Compound; System; Theory; Remark; E_act (adsorbed reactants → TS) [eV]; ETS (relative to separated reactants) [eV]
Si0.5Ge0.5(100)-(2×1), with one H on each dimer atom; "etch step (*Si)Si(OH)3 + H2O(g) → *SiH + Si(OH)4(g) (H2O breaking the last Si-Si back bond; once the site has reacted with 2 H2O), at the Si that starts bonded to O at 1.63, O at 1.64, O at 1.65 and Si at 2.36 Å, whose 2.36 Å bond breaks, 1.22 nm² cell"; HSE06-D3(BJ)//r2SCAN+rVV10 with a CCSD(T) cluster correction; "r2SCAN+rVV10 missed its lab check on barriers; one random arrangement of the alloy"; 1.57; 1.16